Computed values

HSE06+D3 gives orthorhombic Sb2Se3 (-2% uniaxial strain parallel to [001]) a computed bandgap energy of 1.30 eV. Experimentally, unstrained Sb2Se3 (Pnma) has a band gap of 1.15 eV.
vdW-DF-cx predicts that tetragonal LaAsO4 [#141] has a volume per atom of 15.2 Å^3/atom.